Simulation summary

At the SevenNet-l3i5 (machine-learned potential) level, CsTaAs2O8 (C2/m) shows an atomic volume of 19.1 A^3/atom.

According to r2SCAN+D3(BJ), VAl₅ (P6₃22, No. 182) has an atomic volume of 14.8 A^3/atom.